Calculated properties

HgZnSe₂(112̄0) slab [P3m1], 8.5 Å film by PBE → valence band maximum below the vacuum level 5.6 eV